Calculated properties

| Formula | Symmetry | Method | Modulus of rigidity (Hill average) [GPa] | Hill Young's modulus EH [GPa] | Maximum local spin moment [μ_B] | ν_VRH | Aggregate compressional wave velocity VP [km s⁻¹] | Transverse wave speed cT in a polycrystalline solid [km s⁻¹] |
|---|---|---|---|---|---|---|---|---|
| MnCr2Se4 | P-1 | PBEsol | 35.93 | 89.01 | 3.885 | 0.239 | 4.144 | 2.428 |